Calculated properties

CaRu2BGe2 [P4/mmm], neutral calcium-on-ruthenium antisite defect, relative to the pure elements, supercell of 24 atoms by PET-OMat-S (machine-learned potential) => defect formation energy 2.8 eV
(001) Li3Ba2TaN4 surface [C2/c], 9.6-Å-thick slab by GW (G0W0@PBEsol) => calculated band gap 2.2 eV